DFT-PBE run on O₆Si₂Sn (C222) finished: cell volume per atom = 16.5 Å³/atom
DFT-PBEsol run on K4BiVCl12 (R-3m) (remark: doubtful) finished: magnetization M = 0.06 Bohr magnetons per atom
DFT-PBE run on CoMn (R-3m) (remark: doubtful) finished: density of states within about 0.2 eV of the Fermi energy = 1.642 states/eV per atom, Fermi velocity averaged over the Fermi surface = 3.182 10⁵ m/s
DFT (LDA) run on elpasolite Cs2KInF6 (Fm-3m), +1.5% shear strain between [110] and [001] finished: calculated minimum direct energy gap = 5.834 eV
DFT-PBEsol run on Fe₂NiPt (I4/mmm) finished: ΔE_f = -0.14 eV per atom
PBE+U run on FO₂Tl₂V (C2/m) finished: cell volume per atom = 15.8 Å³/atom
DFT-PBEsol run on Ba₃Te₇Zr₂ (I4/mmm) finished: cell volume per atom = 36.0 Å³/atom
SevenNet-0 (machine-learned potential) run on Ge₄PdPt₂Ru (Pm) finished: compression modulus = 124 GPa
MACE-MPA-0 (machine-learned potential) run on CoFeIr₂Ti₄ (R3̄m) (remark: without LO-TO splitting) finished: maximum zone-center phonon frequency (no LO-TO splitting) = 263 cm^-1
rev-vdW-DF2 run on hexagonal GST147, under biaxial strain of -0.5% in the (0001) plane (remark: doubtful: the gap is so narrow that the bands may be crossed or inverted) finished: calculated E_gap = 0.12 eV; vs lab value: GeSb4Te7 (amorphous): optical gap 0.5 eV (film, optical transmission)
MACE-MPA-0 (machine-learned potential) run on Al₂NiRh (P4/mmm), under an applied pressure of 3 GPa finished: lowest Γ-point phonon frequency excluding acoustic modes (imaginary reported as negative) = 137.4 cm^-1
DFT-PBE run on TaMo (Cmmm), +1.5% biaxial strain in the (100) plane finished: density of states within about 0.2 eV of the Fermi energy = 0.748 states/eV per atom, Fermi velocity averaged over the Fermi surface = 6.364 10⁵ m/s, total energy per atom referenced to zero strain = 8.744 meV per atom, mean biaxial stress (tension positive) = 5.374 GPa
DFT-PBEsol run on C₂SiTi (P3m1) finished: direction-averaged hole mass m_h (harmonic mean) = 0.568 mₑ
PET-MAD-S 1.6 (machine-learned potential) run on Mo₃N₄Ti (P6̄m2), under biaxial strain of +3% in the (112̄0) plane finished: cell volume per atom = 10.4 Å³/atom
PET-OMat-S (machine-learned potential) run on Ge₃Pd₂Pt₄ (Amm2) finished: compression modulus = 169 GPa
GFN1-xTB (tight binding) run on Si3C (P3m1), +2.4% biaxial strain in the (0001) plane finished: cell volume per atom = 17.0 Å³/atom